Computed values

With r2SCAN with spin–orbit coupling, we obtain for Rb2SrMgH6 [Fm-3m] a valence-band spin splitting of 0.00 meV, a k-linear spin-splitting coefficient of the valence band of 0.00 eV Å, a spin-orbit-induced spin splitting in the conduction band of 0.00 meV and a coefficient α of the linear-in-k spin splitting in the conduction band of 0.00 eV Å.

Calculations on KCaIBr2 [Cmcm] with r2SCAN with spin–orbit coupling yield a valence-band spin splitting of 0.00 meV, a k-linear spin-splitting coefficient of the valence band of 0.00 eV Å, a spin-orbit-induced spin splitting in the conduction band of 0.00 meV and a coefficient α of the linear-in-k spin splitting in the conduction band of 0.00 eV Å.